{"formula": "NiFe3O5F", "sg": "#4", "xc": "r2SCAN+U", "magnetic moment per atom [μB/atom]": 0.00}